Simulation summary

## MgZrN₂ [I4₁/amd]
a search for surface states (r2SCAN) results
remark: may differ on a face or cut of like energy
calculated intrusion of empty surface bands into the bulk gap: 0.00 eV
calculated extension of filled surface states into the gap from the valence band edge: 0.37 eV
calculated total extent of surface states into the band gap: 0.37 eV

## LaY₃Sc₄O₁₂ [Pm]
a search for surface states (r2SCAN) results
calculated intrusion of empty surface bands into the bulk gap: 0.14 eV
calculated extension of filled surface states into the gap from the valence band edge: 0.48 eV
calculated total extent of surface states into the band gap: 0.61 eV